Computed values

- monoclinic HfO<sub>2</sub> in P2<sub>1</sub>/c, no. 14, fluorine dopant on an oxygen site complexed with a carbon dopant on an oxygen site, charge +2, spin 1/2, on the O site with 3 Hf at a mean 2.08 Å and the O site with 3 Hf at a mean 2.08 Å, about C1 symmetry, nucleus: Hf with 5 O at 2.09 to 2.16 Å, 1 C at 2.20 Å and 1 F at 2.25 Å, 2.2 Å from the atom with the most spin: HSE06 hybrid DFT (remark: the isotropic part lacks core polarization) isotropic ¹⁷⁷Hf hyperfine coupling a 1.99 MHz, axial ¹⁷⁷Hf hyperfine coupling b (A∥ = a + 2b) 4.17 MHz